Computed values

r²SCAN gives Tl3AgSe2 (space group No. 11) a computed E_gap of 0.57 eV.
r²SCAN predicts that Ni3O4 (space group No. 65) has a computed E_gap of 0.64 eV.
r²SCAN predicts that orthorhombic Ca2Si has a computed E_gap of 0.53 eV. As measured, it has a band gap of 0.9 eV (298 K).
r²SCAN gives Eu2YAgSe4 (space group No. 65) a computed E_gap of 0.00 eV.